formula; space group; system; method; remark; result
Si2Te; Cmcm; (010) surface, ending in Te over Si; r²SCAN+rVV10; -; "work of cleavage 20.6 meV/Å²; average surface stress (fxx + fyy)/2 (positive in tension) 0.1 N/m"
monoclinic Cu2Nb8O21; #12; (110) face, terminated by O over O and Nb2O and, on the other side, terminated by O over O and CuNb; r2SCAN; -; "average surface energy 0.81 J/m²; mean tensile surface stress averaged over in-plane directions 1.1 N/m"
cubic yttrium carbonate (Y2(CO3)3); #199; lithium interstitial defect (Li(i)), growth conditions giving the lowest defect formation energy; r²SCAN with HSE06 band edges; further charges may be stable; defect formation energy at mid-gap 0.78 eV
bixbyite In2O3; Ia-3; Hf on In's site next to a vacancy of O; PBE0; -; "(3+/2+) CTL above the VBM 2.72 eV; (2+/+) CTL above the VBM 2.76 eV"